DFT results

## RuIrCu, (101) film, about 10 Å thick, with Ag for the outermost Cu
hybrid DFT (HSE06) results
calculated band gap: 0.0 eV

## Hf4Cu4Ge2Si2Bi3Sb (Fmm2)
DFT (r2SCAN) results
calculated band gap: 0.0 eV

## In2GaP2Sb (Cm), (010) facet, 8.4 Å thin film
DFT (PBEsol) results
calculated band gap: 1.0 eV

## PbSn2Se2Te (P3m1)
HISS+SOC results
calculated band gap: 0.4 eV

## ZrPtSe2Te2 (Cm)
HSE06+D3(BJ) results
calculated band gap: 0.0 eV

## NaS (I4/mmm)
hybrid DFT (HSE06) results
calculated band gap: 2.5 eV

## In2ZrF6 (C2/m), (010) facet, 3.9 Å thin film
hybrid DFT (HSE06) results
calculated band gap: 4.8 eV

## TiIrAl2, (100) surface slab, ca. 8 Å thick
DFT (PBEsol) results
calculated band gap: 0.0 eV

## NiAu5In4 (C2/m)
HISS results
calculated band gap: 0.0 eV

## Pt2Ni3Pd3Ge4Si4 (I4mm)
DFT (r2SCAN) results
calculated band gap: 0.0 eV

## Mg3MoN4 (C2/m), (100) facet, 9.0 Å thin film
hybrid DFT (HSE06) results
calculated band gap: 3.5 eV

## AuAl8 (I4/mmm), (001) facet, 8.0 Å thin film
hybrid DFT (HSE06) results
calculated band gap: 0.0 eV